First-principles data

compound & space group & system & method & remark & result \\
\hline
ZnSiN$_{2}$ (zinc silicon nitride) & No. 156 & uniaxially strained by +1.5% along [11$\bar{2}$0], zero transverse strain & DFT-PBEsol & - & calculated direct band gap 0.656 eV \\
MgLiVO4 & Cmcm & at 10 GPa & DFT-PBEsol & - & lowest zone-centre optic mode frequency (negative when imaginary) 102.9 cm⁻¹ \\
Mg$_{5}$Y & No. 10 & - & PBEsol+SOC & - & density of states within about 0.4 eV of the Fermi energy 0.622 states/eV per atom \\
Y$_{2}$HfIn$_{3}$ & No. 123 & using the Sc$_{2}$HfIn$_{3}$ cell parameters & DFT (r2SCAN) & - & density of states within about 0.2 eV of the Fermi energy 0.752 states/eV per atom; intraband plasma frequency ω$_{p}$ (isotropic average) 4.295 eV; intraband plasma frequency ω$_{p}$ (E ∥ ab) 4.723 eV; ħω_p,c 3.274 eV; directionally averaged resistivity–mean free path product 13.99 10⁻¹⁶ Ω m²; ρλ figure of merit for basal-plane transport 11.42 10⁻¹⁶ Ω m² \\
IrRh4Al5 & P4/m & - & hybrid DFT (HSE06) & doubtful: it includes the strain energy of another functional's geometry & enthalpy of formation -1.32 eV atom⁻¹ \\
Li$_{5}$PS & No. 123 & uniaxially strained by +1.6% along [001], zero transverse strain & DFT (r2SCAN) & - & lowest zone-centre optic mode frequency (negative when imaginary) 160.7 cm⁻¹; orientationally averaged electronic relative permittivity ε$_{r}$,∞ 5.186; polarization-averaged long-wavelength refractive index 2.277; linear birefringence (e-ray index minus o-ray index) -0.012 \\
W3V & P4/mmm & - & DFT-PBEsol & - & cell volume per atom 15.0 Å^3/atom \\
cubic BaNbO$_{3}$ & - & - & hybrid DFT (HSE06) & - & density of states within about 0.2 eV of the Fermi energy 0.210 states/eV per atom \\